First-principles data

## amorphous InGaZnO4 of low density (5.53 g/cm³), O atom (bonded to 1 In and 2 Ga; to 2 In and 2 Ga without the defect; 3.68 Å from the defect) at an O vacancy (charge 0; the missing O was bonded to 2 In and 1 Zn; nearest metals In at 1.6 Å, In at 1.9 Å, Zn at 3.4 Å, Zn at 3.4 Å and Zn at 3.5 Å)
LAK on r2SCAN geometries results
remark: such values missed their lab check; a learned potential made the glass
¹⁷O quadrupolar coupling constant C_Q: 2.69 MHz